Simulation summary

| crystal | symmetry | case | functional | remark | result |
|---|---|---|---|---|---|
| Ga3PtRu2 | - | film with its surfaces parallel to the (010) planes, about 13 Å thick ({110} on the underlying cubic axes), with Cu for the outermost Ru | rMS-RPBEl | doubtful | density of states within about 0.2 eV of the Fermi level 0.441 states/eV per atom |
| Ta5Cr | Cmmm | (100) surface, 9.2 Å film | WC | - | density of states within about 0.2 eV of the Fermi level 1.197 states/eV per atom |
| Al3NiCo2 (11-20) surface | P3m1, No. 156 | 6.7 Å film | GGA-PBEsol | - | density of states within about 0.2 eV of the Fermi level 0.855 states/eV per atom; spin polarisation near the Fermi level -35.67 %; largest spin moment on one atom 1.593 μB |
| SnInRh2 (100) surface | I4/mmm, No. 139 | 4.4 Å film | HSE06 hybrid DFT | - | density of states within about 0.2 eV of the Fermi level 0.548 states/eV per atom |
| Zr3RhN | Cmcm | (110) surface, 6.2 Å film | r2SCAN meta-GGA | - | density of states within about 0.2 eV of the Fermi level 0.459 states/eV per atom |
| HfTiSi | P-62m | (10-10) surface, 12.0 Å film | r2SCAN+SOC | - | density of states within about 0.2 eV of the Fermi level 0.841 states/eV per atom |
| Ir3CuAl4 | P4/mmm | (110) surface, 6.3 Å film | GGA-PBEsol | - | density of states within about 0.2 eV of the Fermi level 0.500 states/eV per atom |
| Sn2Au3Pd2 (100) surface | C2/m, No. 12 | 9.2 Å film | WC | doubtful | density of states within about 0.2 eV of the Fermi level 0.285 states/eV per atom |
| Ce2LiO3H (100) surface | Immm, No. 71 | 5.2 Å film | BEEF-vdW | - | density of states within about 0.2 eV of the Fermi level 1.277 states/eV per atom; spin polarisation near the Fermi level 92.06 %; largest spin moment on one atom 1.019 μB |
| Hg2Ca (11-20) surface | P6/mmm, No. 191 | 12.2 Å film | DFT-LDA | doubtful | density of states within about 0.2 eV of the Fermi level 0.617 states/eV per atom |
| Sn2RhLa (001) surface | Cmcm, No. 63 | 4.6 Å film | HSE06 hybrid DFT | - | density of states within about 0.2 eV of the Fermi level 0.650 states/eV per atom |
| MoSi3C4 (010) surface | Cm, No. 8 | 7.7 Å film | DFT-LDA | - | density of states within about 0.2 eV of the Fermi level 0.346 states/eV per atom |
| AlCuNi2 (100) surface | I-4m2, No. 119 | 7.1 Å film | optB88-vdW | - | density of states within about 0.2 eV of the Fermi level 0.732 states/eV per atom |
| Zr2PtSi2 | P4/mbm | - | HISS+SOC | - | density of states within about 0.2 eV of the Fermi level 0.345 states/eV per atom |
| AlPd2Y3 (110) surface | P4/mmm, No. 123 | 9.8 Å film | GGA-PBEsol | - | density of states within about 0.2 eV of the Fermi level 0.626 states/eV per atom |
| RhLaSb2 | - | film with its surfaces parallel to the (100) planes, about 13 Å thick (on the ordered crystal's own axes) | N12 | - | density of states within about 0.2 eV of the Fermi level 0.701 states/eV per atom |
| CoAuSn6 | R-3 | (10-10) surface, 9.1 Å film | HSE06 hybrid DFT | doubtful | density of states within about 0.2 eV of the Fermi level 0.339 states/eV per atom |
| RhMn4Ta5 | P4/mmm, No. 123 | - | HSE12s | - | density of states within about 0.2 eV of the Fermi level 0.494 states/eV per atom |
| SnTi3 (010) surface | Cmcm, No. 63 | 5.2 Å film | r2SCAN meta-GGA | - | density of states within about 0.2 eV of the Fermi level 1.783 states/eV per atom |
| InHfSc2 (110) surface | P4/mmm, No. 123 | 4.6 Å film | GGA-PBEsol | - | density of states within about 0.2 eV of the Fermi level 0.988 states/eV per atom |
| Ru6V5Si (010) surface | Cmmm, No. 65 | 19.0 Å film | N12 | - | density of states within about 0.2 eV of the Fermi level 1.113 states/eV per atom |
| Ag2SrGeSi | I4mm, No. 107 | - | r2SCAN meta-GGA | - | density of states within about 0.2 eV of the Fermi level 0.287 states/eV per atom |
| ReTa2S5Se | Cm, No. 8 | ultrathin sheet, 2 layers | rVV10 | - | density of states within about 0.2 eV of the Fermi level 0.431 states/eV per atom |
| GaRuSr (101) surface | P4/nmm, No. 129 | 15.1 Å film | optB88-vdW | - | density of states within about 0.2 eV of the Fermi level 0.583 states/eV per atom |